Calculated properties

Q: What does HSE give for hydrogen interstitial near the interface of nitrided SiO2 on polar 4H-SiC surfaces (4.9 Å into the 4H-SiC from interface 1, the Si face, (0001), of 4H-SiC against nitrided SiO2, bonded to 1 C + 1 Si at charge +1, bonded to 2 Si at charge -1) (remark: one site in one model; shallow levels aren't counted; its depth differs with its charge)?
A: The thermodynamically stable charge state with EF at the 4H-SiC valence band maximum is 1 e and the most stable charge state when EF lies at the CBM of 4H-SiC is -1 e.